1. K4V2O7 (tetrapotassium divanadate) [C2/m, No. 12], selenium at the oxygen position (Se_O) (site 1 of 3), with 3.57% selenium: r²SCAN calculated widest gap near the Fermi level 3.271 eV, calculated gap between filled and empty levels 3.271 eV